Simulation summary

The (101̄0) surface plane of Pd₂BiTe in P6̄m2 was studied in learned potential, on a structure that it relaxed and DFT didn't, where its MLIP adsorption energy of CO at the MLIP-relaxed geometry, without DFT relaxation equals -0.79 eV.
The (110) surface plane of Lu₂IrIn in Fm3̄m was studied in learned potential, on a structure that it relaxed and DFT didn't, where its MLIP adsorption energy of CO at the MLIP-relaxed geometry, without DFT relaxation equals -1.71 eV.